First-principles data

An O atom (neighbours Zn at 2.02 Å (which has 5 O), In at 2.15 Å (6 O), In at 2.17 Å (6 O), In at 2.20 Å (5 O)) in amorphous In-Ga-Zn-O (In:Ga:Zn = 4:1:1) (defect-free melt-quenched model 4, after rearrangement to a lower-energy configuration, 1 eV broadening, energies calibrated against the measured peak of ZnO) was studied in LAK with a full core hole on r²SCAN geometries (remark: not checked against measurements; a learned potential made the glass), where its σ_peak (O K-edge absorption, 1st of 2 peaks) equals 1.00 Mb and its σ_abs at O K-edge peak 2 of 2 equals 0.86 Mb.
Within r²SCAN with half a core hole, an O atom (neighbours Ga at 1.89 Å (which has 4 O), In at 2.29 Å (5 O), In at 2.34 Å (5 O), In at 2.36 Å (6 O)) in amorphous In-Ga oxide (In:Ga = 3:1) (defect-free, quenched sample 2, 1 eV broadening, energy scale calibrated to ZnO's measured peak) (remark: not checked against measurements; a learned potential made the glass) is found to have a σ_peak (O K-edge absorption, 1st of 3 peaks) of 1.12 Mb, a σ_abs at O K-edge peak 2 of 3 of 0.97 Mb and an O K-edge NEXAFS cross section at the 3rd of 3 maxima of 0.92 Mb.
An O atom (neighbours Ga at 1.86 Å (which has 4 O), Zn at 1.93 Å (4 O), In at 2.05 Å (5 O)) in amorphous InGaZnO4 with a low mass density of 5.53 g cm⁻³ (quenched sample no. 3, free of defects, convolved with a 1 eV broadening function, energies calibrated on the observed peak of ZnO) was studied in r²SCAN with a full core hole (remark: not checked against measurements; a learned potential made the glass), where its σ_peak (O K-edge absorption, 1st of 2 peaks) equals 0.93 Mb and its σ_abs at O K-edge peak 2 of 2 equals 0.38 Mb.
Within r²SCAN with a full core hole, an O atom (of a hydroxyl; neighbours Ga at 1.92 Å (which has 4 O), Zn at 2.09 Å (4 O), Zn at 2.14 Å (4 O); H at 1.004 Å; 1.0 Å from the defect) at interstitial H (charge +1; as a hydroxyl; nearest metals Ga at 2.5 Å, Zn at 2.5 Å, Zn at 2.5 Å, Zn at 2.6 Å and Zn at 2.9 Å) in amorphous In-Ga-Zn-O (In:Ga:Zn = 1:1:4) (broadened by 1 eV, energy scale aligned to the experimental peak of ZnO) (remark: not checked against measurements; a learned potential made the glass) is found to have a σ_peak (O K-edge absorption, 1st of 2 peaks) of 1.44 Mb and a σ_abs at O K-edge peak 2 of 2 of 1.43 Mb.